Formula & Case & Theory & Remark & ΔE$_{f}$ w.r.t. 0.75 BaTiO$_{3}$ + 0.25 BaZrO$_{3}$ (both perovskite) [meV per formula unit] \\
\hline
(111)-oriented BaTiO$_{3}$/BaZrO$_{3}$ perovskite superlattice & repeating sequence of 3 then 1 cation planes, unstressed cell & HSE06 on r2SCAN+rVV10 geometries & not checked against measurements & 24.1 \\